DFT results

L12 Ag3Au (Pm-3m) by r2SCAN+rVV10 → net magnetic moment μ 0.00 Bohr magnetons per atom
CaHf(BO3)2 (R-3, No. 148) by r2SCAN → net magnetic moment μ 0.00 Bohr magnetons per atom
CuZn8Ta15N32 (P1) by r2SCAN → net magnetic moment μ 0.04 Bohr magnetons per atom
NaAl(CO3)F2 (Imma, No. 74) by r2SCAN → net magnetic moment μ 0.00 Bohr magnetons per atom
Cu16Zn8HfSi7S32 (Cm, No. 8) by r2SCANh → net magnetic moment μ 0.00 Bohr magnetons per atom
Zr15GeO32 (P1, No. 1) by PBEsol → net magnetic moment μ 0.00 Bohr magnetons per atom
Na3MoO4 (P-1, No. 2) by r2SCAN+U (remark: the magnetic order is undecided) → net magnetic moment μ 0.12 Bohr magnetons per atom
Ca16CrMo15O48 (P-1, No. 2) by r2SCAN+U → net magnetic moment μ 0.03 Bohr magnetons per atom
Zn2Sc2O5 (R3m, No. 160) by r2SCAN → net magnetic moment μ 0.00 Bohr magnetons per atom
gallium tantalate (Pnc2, No. 30) by r2SCAN → net magnetic moment μ 0.00 Bohr magnetons per atom
ScPdGe (P-62m, No. 189) by r2SCAN → net magnetic moment μ 0.00 Bohr magnetons per atom
Cs2SiS3 (C2/m, No. 12) by HSE06 → net magnetic moment μ 0.00 Bohr magnetons per atom